Calculated properties

Compound & Space group & System & Theory & Remark & Result \\
\hline
reaction of aqueous HF with Si(SiH$_3$)$_3$-H (a cluster model of silicon) that breaks the Si-H bond & - & extra explicit H2O: 3, etchant: 1 mol/L, pathway: direct, no adduct & ωB97M-V/SMD//B3LYP-D4 & this method missed its lab check; the change with temperature is unreliable & effective activation Gibbs energy at 80 °C (maximum rise above the lowest preceding minimum, reactants included) 115.8 kJ/mol; log10 of the pseudo-first-order Eyring rate constant per bond in s⁻¹ at 80 °C and 1 mol/L etchant -4.3 \\
a-Si$_4$O$_5$N$_2$ & - & one Ne atom, energetically preferred site in one glass model, centered 3.2 Å from the nearest atom of the unperturbed network, closest approach Ne–O at 3.20 Å & r²SCAN+rVV10 & not checked against measurements; a learned potential made the glass & gas insertion energy E$_{ins}$ (w.r.t. the free gas, negative for binding) -0.17 eV; vibrational zero-point contribution to the solution energy E$_{sol}$ 0.01 eV \\
Au2InGa2 & P63/mmc & r2SCAN structure & r²SCAN + Boltzmann transport with a constant mean free path & this method missed its lab check; the bands' parts of the mean Hall coefficient nearly cancel, so unequal scattering could change even its sign & weak-field ordinary Hall coefficient at 295 K with the magnetic field along the a axis 0.549 ×10⁻¹⁰ m³/C; low-field ordinary Hall coefficient R$_H$ at 295 K for B ∥ c 0.526 ×10⁻¹⁰ m³/C; orientation-averaged normal Hall coefficient at 295 K (low field, negative for n-type conduction) 0.541 ×10⁻¹⁰ m³/C \\
the reaction CH3CH(CH3)OH* → CH3C(CH3)OH* + H* on Ru(0001) precovered with 1.9 (EtCp) per nm² & - & 1.59 nm² cell & harmonic transition-state theory on r²SCAN+rVV10//rev-vdW-DF2 & the same calculation in rev-vdW-DF2 missed its lab check on clean surfaces' barriers; any barrier to entering the layer is left out; may be too fast, as any rise to the separated fragments isn't counted & base-10 logarithm of the reaction probability per incident gas molecule at 300 °C, if not blocked by the layer -4.7 \\
ZrO$_2$ with the monoclinic P21/c structure, Ga acceptors on 6.25% of the cation sublattice, O-site vacancies (1.56%) providing charge compensation & - & lattice-matched to the polar phase's (001) plane under +2% biaxial strain, own minimum-energy orientation, cation disorder from a single Zr$_{30}$Ga$_2$O$_{63}$ SQS & r²SCAN+rVV10 & not checked against measurements & mean static k value at fixed strain 19.4; static relative permittivity perpendicular to the film, strain fixed, long and twofold axes in-plane 21.8; average high-frequency dielectric constant ε$_∞$ 4.79; minimum principal static dielectric constant (clamped, constant strain) 16.5; intermediate principal clamped static permittivity ε^S 19.8; largest principal static relative permittivity ε^S 22.0 \\
Σ7 (111) twist grain boundary in fcc Ir & - & - & r²SCAN & - & radius of the largest interstitial hole, to the nearest nucleus 1.99 Å \\
amorphous InGaZnO$_4$ & - & O vacancy (charge +1; the missing O was bonded to 2 In and 2 Zn; nearest metals In at 2.1 Å, Zn at 2.4 Å, In at 2.4 Å, Zn at 2.8 Å and Zn at 3.8 Å) & HSE & not checked against measurements; a learned potential made the glass; it may ionize in a larger cell & energy of charge state q minus the mean energy of states q−1 and q+1 (q is never stable when positive) 0.73 eV \\
gaseous RuF2Cl2 & - & name: dichlorodifluororuthenium & r²SCAN-D4//ωB97X-D3(BJ) & not checked against measurements & anion vertical detachment energy 4.26 eV \\
Au segregated at the Σ5 (310)[001] symmetric tilt grain boundary in fcc Cu & - & area per solute atom of 0.81 nm² & GGA-PBEsol & only its sign in r2SCAN was checked against measurements & effect of solute on work of separation, per solute atom, Rice-Wang (positive = cohesion-enhancing, negative = embrittling), ground-state solute site on either fracture surface 0.13 eV \\
SiH$_3$ adsorbate on a bare α-Al$_2$O$_3$(0001) slab & - & associative (non-dissociative) adsorption at 0.73 nm⁻² & HSE06-D3//r²SCAN+rVV10 & not checked against measurements; at best metastable, as a reacted form is lower in r2SCAN+rVV10 & adsorption energy, defined as E(adsorbate/surface) − E(surface) − E(free adsorbate) -1.11 eV \\
Si(100)-2×1 slab with one OH on every dimer atom on one side of the row and one H on every dimer atom on the other & - & reaction O-H* + InMe3 → O-InMe2* + CH4 (first ligand exchange), simulation box cross-sectional area: 1.18 nm2 & r²SCAN+rVV10 & its k-points omit Γ, so the gap may be too wide & lowest unoccupied eigenvalue of the final-state slab (E$_{vac}$ = 0, any gas-phase product removed) -3.16 eV \\
isolated neutral Na–As diatomic system & - & lowest unrestricted SCF solution located & scalar-relativistic r²SCAN & - & N↑ − N↓ at 0.5 Å separation 0.00; N↑ − N↓ at 0.7 Å separation 0.00; N↑ − N↓ at 0.8 Å separation 0.00; N↑ − N↓ at 0.9 Å separation 0.00; N↑ − N↓ at 1 Å separation 0.00; N↑ − N↓ at 1.1 Å separation 0.00 \\
zinc-blende GeSi & - & Co substitutional on Si & HSE & this method missed its lab check & highest stable charge state 0.00 e; q$_{min}$ (lowest stable charge state) -2 e \\
GeSi$_3$ & No. 115 & Al interstitial, ordered alloy & r²SCAN with HSE06 band edges & a further charge may be stable; a lower state may be missing; this method missed its lab check & highest stable charge state 1 e; q$_{min}$ (lowest stable charge state) 0.00 e \\
the gas-phase ligand exchange Ni(acac)2 + AlH3 → NiH(acac) + AlH2(acac) & - & acac: acetylacetonate & transition-state theory with Eckart tunneling on PBE0-D3(BJ)//ωB97X-D3(BJ) & not checked against measurements; in ωB97M-V at 300 °C it's limited by collisions, so only an upper bound; a ground state's spin is unsure; overstated, as the saddle lies below the reactants & base-10 logarithm of the limiting high-pressure rate constant k$_∞$ in cm³ molecule⁻¹ s⁻¹ at 100 °C -9.4; base-10 logarithm of the limiting high-pressure rate constant k$_∞$ in cm³ molecule⁻¹ s⁻¹ at 200 °C -9.3; base-10 logarithm of the limiting high-pressure rate constant k$_∞$ in cm³ molecule⁻¹ s⁻¹ at 300 °C -9.3; base-10 logarithm of the limiting high-pressure rate constant k$_∞$ in cm³ molecule⁻¹ s⁻¹ at 400 °C -9.2 \\
an extra Al atom in amorphous SiO2 of ordinary density, built by bond switching & - & charge +2, mean over cells' lowest sites & r²SCAN & this method missed its lab check; the glass is a bond-switching model & nearest-neighbor distance of Al 1.90 Å \\
gas-phase ion-pair formation e⁻ + EtNH2 → NH2CH2CH2⁺ (rearranged) + H⁻ + e⁻ & - & parent molecule: ethylamine & B2GP-PLYP-D3(BJ)//ωB97X-D3(BJ) & not checked against measurements & 0 K thermochemical threshold energy 8.92 eV \\
ScIr$_3$B & No. 221 & r2SCAN lattice parameters and atomic positions & LAK + Boltzmann transport with a constant relaxation time & the same calculation in r2SCAN missed its lab check on Hall coefficients for a constant mean free path & ordinary low-field Hall coefficient R$_H$ at 295 K (negative for electrons) 0.050 ×10⁻¹⁰ m³/C \\
dissociative electron capture by BF to give B + F⁻ in the gas phase & - & - & r²SCAN-D4//ωB97X-D3(BJ) & not checked against measurements & 0 K thermochemical threshold energy 4.44 eV \\
beta-gallium(III) oxide & No. 12 & N interstitial & r²SCAN with HSE06 band edges & a lower state may be missing; a charge may not be stable; the host's gap may be too narrow & ε(+/2+) − E$_v$ 1.61 eV; E$_c$ − ε(+/2+) 2.58 eV \\
amorphous In-Ga-O with In:Ga = 1:5 & - & Ga atom (bonded to 4 O; to 5 O without the defect; 3.42 Å from the defect) at an O vacancy holding one H (charge +1; as H on metal; the missing O was bonded to 1 In and 3 Ga; nearest metals Ga at 2.0 Å, In at 2.3 Å, Ga at 2.4 Å, Ga at 2.9 Å and In at 3.6 Å) & r²SCAN & not checked against measurements; a learned potential made the glass; without the cell's charged background, about 0.2 eV higher per unit of positive charge; with the core hole its sign may differ & initial-state ΔBE(Ga 1s) vs. the Ga mean in the defect-free film 0.05 eV; initial-state Ga 1s core-level binding energy shift relative to the same atom in the defect-free structure -0.07 eV \\
dangling bond of Si3≡Si• type near the Si(001)/Si$_2$N$_2$O interface & - & 1.0 Å into the Si from interface 2, total charge 0, reaction: Si-H + H2O → Si-OH + H2 & RPBE & one path at one site in one model; the bonds that change differ from those named; not checked against measurements & relative energy of the initial configuration (zero: neutral passivated defect alone + gaseous H$_2$O) 1.12 eV; transition-state energy E$_{TS}$ referenced to the isolated neutral passivated dangling bond and H$_2$O(g) 2.18 eV; E$_{final}$ − [E(isolated neutral passivated site) + E(H$_2$O, gas)] 1.12 eV \\
KNb$_4$O$_6$ & No. 123 & r2SCAN lattice parameters and atomic positions & PBEsol + Boltzmann transport with a constant mean free path & the same calculation in r2SCAN missed its lab check & effective carrier density derived from the magnitude of the averaged Hall coefficient at 295 K 3.67 ×10²² cm⁻³; μ$_{Hall}$/ℓ (T = 295 K, MFP ℓ in nm) 0.941 cm² V⁻¹ s⁻¹ \\
HZO & No. 4 & Cu substitutional on Zr, ordered alloy & r²SCAN & - & minimum Cu–O interatomic distance in charge state -1 1.97 Å; Cu off-site displacement, q = -1 0.30 Å; minimum Cu–O interatomic distance in charge state -3 1.90 Å; Cu off-site displacement, q = -3 0.96 Å \\